PBE gives NiPdGeSi (Pmn21) a density of states within about 0.2 eV of the Fermi level of 0.281 states/eV per atom.

LDA gives ordered In0.6Ga0.4 (C2/m) a density of states within about 0.2 eV of the Fermi level of 0.410 states/eV per atom.

r2SCAN gives GaSb (gallium antimonide) (P4/mmm) (on the lattice of AlSb) a density of states within about 0.2 eV of the Fermi level of 0.496 states/eV per atom and a mean Fermi velocity of 13.67 10⁵ m/s.

AM05 gives WTiC2 (Pmm2) a density of states within about 0.2 eV of the Fermi level of 0.836 states/eV per atom and a mean Fermi velocity of 2.655 10⁵ m/s.